Formula  Symmetry  System  Theory  Remark  Principal ¹¹⁹Sn hyperfine value (smallest in size) [MHz]  Principal ¹¹⁹Sn hyperfine value (middle in size) [MHz]  Principal ¹¹⁹Sn hyperfine value (largest in size) [MHz]
rutile SnO$_{2}$  P4$_{2}$/mnm  O vacancy paired with Ga at the Sn position, charge +2, spin 1/2, about Cs symmetry, nucleus: Sn with 6 O at 2.05 to 2.11 Å, 4.7 Å from the atom with the most spin, mean of 2 alike  HSE06 hybrid DFT  the isotropic part lacks core polarization  16.9  21.1  21.2